First-principles data

With PBE, we obtain for monoclinic HfTi3O8 in Cm ((100) in-plane biaxial strain of -1.5%) a longest distance from Hf to its first shell of neighbours of 2.317 Å and a strain normal to the (100) plane of 1.498 %.

With PBEsol, we obtain for wurtzite SiGe in P63mc a volume of 21.5 Å³/atom.

With optB86b-vdW, we obtain for monoclinic Y3AlN4 in Pm a hole mass (harmonic mean over directions) of 0.787 m_e.

Calculations on TiSiO4 in P-3m1 with PBE yield a hole mass (harmonic mean over directions) of 1.159 m_e.

With CHGNet 0.3.0 (machine-learned potential), we obtain for orthorhombic Pb3HfTi2O9 in Cmmm a volume of 13.3 Å³/atom.

Calculations on monoclinic ScCu2GaO4 in C2/m with SevenNet-0+D3(BJ) (machine-learned potential) yield an energy of formation of -1.88 eV/atom.

With PBE, we obtain for Nb2RhCoAl4 in R-3m (at 12 GPa) (remark: doubtful) a density of states within about 0.2 eV of the Fermi level of 0.448 states/eV per atom and a spin polarisation near the Fermi level of 23.95 %.

Calculations on orthorhombic ScNbSi in Fmmm ([001], [010] shear strain component = +0.75%) with r2SCAN yield a mean distance to the nearest neighbour of 2.683 Å, a shortest distance from Nb to its first shell of neighbours of 2.700 Å and a longest distance from Nb to its first shell of neighbours of 3.534 Å.

With PBE, we obtain for rhombohedral In3Ga3WO12 in R3 a mean electron mass of 0.26 m_e.

Calculations on Co3NiSi8 in R-3m (+3% biaxial strain in the (0001) plane) with PW91 yield a density of states within about 0.4 eV of the Fermi level of 0.315 states/eV per atom.

With PBEsol, we obtain for an isolated sheet of NbWS2Se2 (biaxial in-plane strain ε = +1.5%) a calculated band gap of 0.00 eV.

With PBEsol, we obtain for anhydrite (CaSO4) in Cmcm (-1.6% biaxial strain in the (001) plane) a mean electron mass of 0.53 m_e.

Calculations on rhombohedral FePtNi2 in R-3m with PET-OMat-S (machine-learned potential) yield an energy of formation of -0.03 eV/atom.

With GFN1-xTB (tight binding), we obtain for 4H-C a bulk modulus of 530 GPa. In experiments on C (diamond, Fd-3m), the bulk modulus is 444 GPa (295 K).

With GFN1-xTB (tight binding), we obtain for HfSi3C4 in P3m1 (remark: doubtful) a mean electron mass of 2.80 m_e.

With PBEsol, we obtain for Mn2S3 in R-3c (remark: not the ground state; doubtful) a density of states within about 0.2 eV of the Fermi level of 0.415 states/eV per atom and a spin polarisation near the Fermi level of -79.04 %.